First-principles data

| Formula | Space group | Case | Method | Remark | Result |
|---|---|---|---|---|---|
| orthorhombic Ag2SnSe2S | Cmc21 | sulfur-site vacancy | HSE06 hybrid DFT | - | (0/−1) charge transition level above the VBM 0.54 eV; (0/−1) charge transition level below the CBM 0.27 eV |
| rhombohedral KZn4P3 | R-3m | antisite zinc on the phosphorus sublattice, 3b site (0, 0, 0.5) | r2SCAN with HSE06 band edges | further charges may be stable | (0/−1) charge transition level above the VBM 0.16 eV; (0/−1) charge transition level below the CBM 1.04 eV |
| HgZnS2 | Pmn21 | interstitial Hg | HSE06 hybrid DFT | further charges may be stable | (+2/0) charge transition level above the VBM 1.42 eV; (+2/0) charge transition level below the CBM 0.07 eV |
| olivine-type Mg2SnS4 | - | antisite magnesium on the tin sublattice | r2SCAN with HSE06 band edges | further charges may be stable | (+3/+2) charge transition level above the VBM 0.06 eV; (+3/+2) charge transition level below the CBM 3.19 eV; (+2/−1) charge transition level above the VBM 1.07 eV; (+2/−1) charge transition level below the CBM 2.17 eV; (−1/−2) charge transition level above the VBM 1.37 eV; (−1/−2) charge transition level below the CBM 1.87 eV |